* Li3Pb2NpSe6 (space group C2/m, No. 12): r2SCAN+rVV10 maximum integrated spin magnetization within an atomic sphere 3.01 μ_B
* NiNb2O6 (space group P42/mnm, No. 136): r2SCAN+U maximum integrated spin magnetization within an atomic sphere 1.70 μ_B, energy of the lowest competing magnetic order relative to the lowest altermagnetic order -4.4 meV per magnetic atom
* FeSe3O9 (space group Cc): r2SCAN+U maximum integrated spin magnetization within an atomic sphere 3.47 μ_B, avg. spin splitting (VBM − 1 eV to VBM) 0.004 eV, mean spin-splitting energy over the first 1 eV of the unoccupied bands 0.029 eV, energy of the lowest competing magnetic order relative to the lowest altermagnetic order 0.1 meV per magnetic atom
* Cs2AgPuI6 (space group C2/m, No. 12): r2SCAN+U maximum integrated spin magnetization within an atomic sphere 4.92 μ_B
* Mg2CoRuSb2 (space group Ibam, No. 72): r2SCAN maximum integrated spin magnetization within an atomic sphere 0.91 μ_B
* V5Ga (space group Cmmm, No. 65): r2SCAN maximum integrated spin magnetization within an atomic sphere 0.98 μ_B
* Fe4Rh2Ir3 (space group C2/m): r2SCAN maximum integrated spin magnetization within an atomic sphere 3.20 μ_B
* Ba2MnZrS6 (space group P21/c, No. 14): r2SCAN maximum integrated spin magnetization within an atomic sphere 3.17 μ_B, energy of the lowest competing magnetic order relative to the lowest altermagnetic order -0.4 meV per magnetic atom
* Sc4CoIr2 (space group R-3m, No. 166): r2SCAN maximum integrated spin magnetization within an atomic sphere 1.22 μ_B
* Sc2Fe2CP2 (space group C2/m, No. 12): r2SCAN maximum integrated spin magnetization within an atomic sphere 0.90 μ_B
* Zr6VRu5 (space group Immm, No. 71): r2SCAN maximum integrated spin magnetization within an atomic sphere 2.29 μ_B
* CuSe4S2Br2 (space group P-1, No. 2): r2SCAN+rVV10 maximum integrated spin magnetization within an atomic sphere 0.40 μ_B